gahnite (zinc aluminate), Cr substitutional on Al (CrAl), 1 in 8
functional: r²SCAN
total spin moment per cell: 3 μB
largest local magnetic moment (spin contribution): 2.577 μB

orthorhombic Sc5Co2As (space group Fmmm, #69)
functional: WC
DOS near E_F (about ±0.4 eV): 1.044 states/eV per atom

(001)-oriented orthorhombic Ca6Zn5Sn surface (space group Immm, #71), 7.7 Å film
functional: HSE
WF: 3.15 eV

tetragonal Y2FeZnC (space group P4/mmm, #123), Ni substitutional on Fe (NiFe), 1 in 6
functional: GAM
DOS near E_F (about ±0.4 eV): 0.539 states/eV per atom

(100)-oriented tetragonal WSi surface (space group P4/nmm, #129), 11.0 Å film
functional: HSE
DOS near E_F (about ±0.2 eV): 0.385 states/eV per atom

MgCN2 (space group R-3m), (11-20) surface, 4.9 Å film
functional: r²SCAN
computed bandgap: 3.61 eV

4H-Ag (space group P63/mmc)
functional: DFT-LDA
DOS near E_F (about ±0.2 eV): 0.280 states/eV per atom
⟨v_F⟩: 13.46 10⁵ m/s

gamma-lithium orthothiophosphate, neutral interstitial Ar atom (Ar_i), 32-atom cell
functional: mTASK
computed largest gap near E_F: 4.274 eV
computed gap between the highest occupied and lowest unoccupied levels: 4.274 eV

monoclinic Ba2ZnO3 (space group C2/c, #15), Bi substitutional on Zn (BiZn), 1 in 4
functional: r2SCAN+rVV10
total spin moment per cell: 1 μB
largest local magnetic moment (spin contribution): 0.119 μB

Hf2VS4Se2 (space group C2/m), sheet, 2 layers
functional: PBEsol+DMFT
computed bandgap: 0.00 eV

orthorhombic Y3AlN (space group Cmcm, #63)
functional: r²SCAN
computed bandgap: 0.00 eV

tetragonal ordered Sr0.5Ca0.5Bi3 (space group P4/mmm, #123), neutral Bi antisite on the Ca site (BiCa), 32-atom cell
functional: r²SCAN
average outward displacement of the defect's nearest neighbors: 0.009 Å
maximum change in position of a host atom: 0.210 Å